Simulation summary

CrMo2Os6Si3 in Immm, #71, on the lattice of CrMo2Fe6Si3; HSE06; magnetic moment: 0.11 μB/atom
OsTi2 in P-3m1, #164; SCAN; magnetic moment: 0.43 μB/atom
AuIrMnPt in Pmmm, #47; OFR2; magnetic moment: 0.00 μB/atom
Cs2F6MoNa in Fm-3m, #225; LDA; magnetic moment: 0.30 μB/atom
LaNiBi in P63/mmc, on the lattice of LaNiSb; LDA; magnetic moment: 0.00 μB/atom
PtV2Zn5 in C222, #21; WC; magnetic moment: 0.43 μB/atom
MnRh in Pm-3m, #221; SOGGA11; magnetic moment: 2.04 μB/atom
Sr2Fe2OSe2F2 in I4/mmm, at 4 GPa; HSE06; magnetic moment: 0.89 μB/atom
CuNiRhSn in F-43m, #216, on the lattice of RhNiCuGa; LDA (remark: doubtful); magnetic moment: 0.00 μB/atom
Fr2I5MoO in I4mm, #107, -4.5% uniaxial strain along [110]; PBEsol+U (remark: not the ground state); magnetic moment: 0.11 μB/atom
Co3Ga2Sr in P6/mmm, #191, on the lattice of SrIr3Ga2; HSE06; magnetic moment: 0.83 μB/atom
Br2DyH in P63/mmc, #194; HSE06+D3(BJ); magnetic moment: 1.25 μB/atom